We ran r2SCAN on Ga2O6Sr3 (space group R-3, #148) and found that its enthalpy of formation is -2.61 eV/atom. We ran HSEsol on In28Ga3AsO48 (space group P-1) and found that its enthalpy of formation is -1.70 eV/atom. When LaMg2 (space group P-62m, #189) is calculated with r2SCAN+rVV10, the enthalpy of formation is -0.07 eV/atom. When CdInPS (space group Pmn21, #31) is calculated with r2SCAN+rVV10, the enthalpy of formation is -0.56 eV/atom. When As3LaNi5 (space group Cmcm, #63) is calculated with r2SCAN, the enthalpy of formation is -0.63 eV/atom. When CaZnOS (space group P63mc) is calculated with r2SCAN+rVV10, the enthalpy of formation is -2.12 eV/atom. We ran HSE06 on AsFeO6Si (space group P-31c, #163) and found that its enthalpy of formation is -1.87 eV/atom. We ran r2SCAN on AsIn31N32 (space group Pm-3m, #221) and found that its enthalpy of formation is 0.10 eV/atom. We ran r2SCAN on CPt32 (space group P-43m, #215) (spin-unpolarized) and found that its enthalpy of formation is 0.05 eV/atom. When CaZrSi2O7 (space group C2) is calculated with PBEsol, the enthalpy of formation is -3.15 eV/atom. When Br12CoSc6Y (space group R-3, #148) is calculated with r2SCAN+rVV10, the enthalpy of formation is -1.72 eV/atom. When AlO3V (space group R-3, #148) is calculated with r2SCAN+rVV10, the enthalpy of formation is -3.02 eV/atom. We ran r2SCAN on O7Sc2Si2 (space group P-1, #2) and found that its enthalpy of formation is -3.36 eV/atom. We ran r2SCAN on Ca3O7Zr2 (space group Cmcm, #63) and found that its enthalpy of formation is -3.48 eV/atom. We ran r2SCAN on Cs3F5Mg (space group I4/mcm, #140) and found that its enthalpy of formation is -3.19 eV/atom. In experiments on ZnGeAs2 (I-42d), the formation enthalpy is -73.2 kJ/mol. When chalcopyrite ZnGeAs2 (space group I-42d) is calculated with HSE06, the enthalpy of formation is -0.23 eV/atom.